With r2SCAN, we obtain for KIrTe2 (P63/mmc) a density of 7.130 g/cm³, a mean distance to the nearest neighbour of 2.902 Å, a lattice constant a of 4.107 Å, a lattice constant c of 15.52 Å and a mean distance from the K site to its 6 nearest neighbours of 3.509 Å.
Calculations on Nb3W (Pm-3n) with r2SCAN yield a density of 10.81 g/cm³, a mean distance to the nearest neighbour of 2.686 Å, a lattice constant a of 5.218 Å, a mean distance from W to its 12 nearest neighbours of 2.917 Å and a mean distance from Nb to its 12 nearest neighbours of 3.005 Å.